First-principles data

diamond (C), substitutional Zn impurity, charge 0, spin 1, about C2v symmetry, nucleus: C with 4 C at 1.54 to 1.55 Å, 2.53 Å from the atom with the most spin, mean of 2 alike; HSE06; principal ¹³C hyperfine value (smallest in size) 2.24 MHz; principal ¹³C hyperfine value (middle in size) 3.56 MHz; principal ¹³C hyperfine value (largest in size) 4.13 MHz; core-polarization part of the isotropic ¹³C hyperfine coupling -0.84 MHz
3C-SiC in F-43m, Mg on Si's site, 3C polytype, charge -1, spin 1/2, about C3v symmetry, nucleus: C with 3 Si at 1.86 Å and 1 Mg at 2.20 Å, with the most spin; HSE06; principal ¹³C hyperfine value (smallest in size) -2.43 MHz; principal ¹³C hyperfine value (middle in size) -2.43 MHz; principal ¹³C hyperfine value (largest in size) 157 MHz; core-polarization part of the isotropic ¹³C hyperfine coupling -61.3 MHz